[EAM (force field)] FePt3Ni2 intermetallic (P-1), ordered P-1 structure: shear modulus (Hill average) = 49.43 GPa, Young's modulus (Hill average) = 137.3 GPa, highest zone-centre vibration of the computed cell = 253.0 cm⁻¹, energy relative to the C2/m order = -2.551 meV/atom, Poisson's ratio (Hill average) = 0.390, longitudinal speed of sound in a polycrystal = 4.060 km/s
[MACE-MPA-0 (machine-learned potential)] Ca2Ni2O5 (calcium nickel oxide) (P4/mmm): shear modulus (Hill average) = 33.23 GPa, Young's modulus (Hill average) = 90.86 GPa, elastic constant C11 = 161.9 GPa, elastic constant C12 = 150.8 GPa, elastic constant C13 = 69.23 GPa, elastic constant C33 = 149.6 GPa
[PET-OMAD-S+D3(BJ) (machine-learned potential)] Zn8SSe2Te5 (Pmm2): shear modulus (Hill average) = 25.31 GPa, Young's modulus (Hill average) = 66.52 GPa, Poisson's ratio (Hill average) = 0.314, longitudinal speed of sound in a polycrystal = 4.036 km/s, transverse speed of sound in a polycrystal = 2.102 km/s, elastic Debye temperature = 241.2 K
[r2SCAN] C4H7I2NSe2 (Cc): shear modulus (Hill average) = 3.73 GPa, Young's modulus (Hill average) = 9.60 GPa, Poisson's ratio (Hill average) = 0.287, longitudinal speed of sound in a polycrystal = 2.023 km/s, transverse speed of sound in a polycrystal = 1.106 km/s
[PET-OMat-S (machine-learned potential)] IrNi3Ge2 (iridium nickel germanide) (P3m1): shear modulus (Hill average) = 29.16 GPa, Young's modulus (Hill average) = 82.82 GPa, elastic constant C11 = 257.3 GPa, elastic constant C12 = 200.3 GPa, elastic constant C13 = 136.1 GPa, elastic constant C33 = 176.0 GPa
[MACE-MPA-0 (machine-learned potential)] TiNbPd8 intermetallic (P4/m): shear modulus (Hill average) = 61.48 GPa, Young's modulus (Hill average) = 164.5 GPa, elastic constant C11 = 230.7 GPa, elastic constant C12 = 117.6 GPa, elastic constant C13 = 153.5 GPa, elastic constant C33 = 215.7 GPa
[PET-OMat-S+D3(BJ) (machine-learned potential)] ZrSn2S6 (zirconium tin sulfide) (P-31c): shear modulus (Hill average) = 22.11 GPa, Young's modulus (Hill average) = 55.88 GPa, highest zone-centre vibration of the computed cell = 347.5 cm⁻¹, energy relative to the P-31m order with 67% unlike pairs = -1.547 meV/atom, Poisson's ratio (Hill average) = 0.264
[rev-vdW-DF2] Ac2SiI2 (P-3m1), using the Ac2SiBr2 cell parameters: shear modulus (Hill average) = 19.58 GPa, Young's modulus (Hill average) = 52.22 GPa, elastic constant C11 = 75.03 GPa, elastic constant C12 = 40.06 GPa, elastic constant C13 = 45.63 GPa, elastic constant C33 = 59.67 GPa
[PET-OMat-S+D3(BJ) (machine-learned potential)] K2PbBr6 (I4/m): shear modulus (Hill average) = 5.54 GPa, Young's modulus (Hill average) = 14.79 GPa, elastic constant C11 = 20.01 GPa, elastic constant C12 = 9.51 GPa, elastic constant C13 = 13.08 GPa, elastic constant C33 = 25.00 GPa
[r2SCAN] CoIr2In3 intermetallic (P-3m1) (remark: doubtful): shear modulus (Hill average) = 48.84 GPa, Young's modulus (Hill average) = 133.4 GPa, elastic constant C11 = 259.4 GPa, elastic constant C12 = 129.0 GPa, elastic constant C13 = 109.4 GPa, elastic constant C33 = 271.3 GPa
[PET-OMAD-S (machine-learned potential)] Ag5Cu3 (Amm2): shear modulus (Hill average) = 30.12 GPa, Young's modulus (Hill average) = 83.61 GPa, Poisson's ratio (Hill average) = 0.388, longitudinal speed of sound in a polycrystal = 3.995 km/s, transverse speed of sound in a polycrystal = 1.709 km/s, elastic Debye temperature = 234.8 K
[SevenNet-0 (machine-learned potential)] KAuSe2 (potassium gold selenide) (P4/mbm): shear modulus (Hill average) = 5.18 GPa, Young's modulus (Hill average) = 13.77 GPa, elastic constant C11 = 18.60 GPa, elastic constant C12 = 9.75 GPa, elastic constant C13 = 7.51 GPa, elastic constant C33 = 38.60 GPa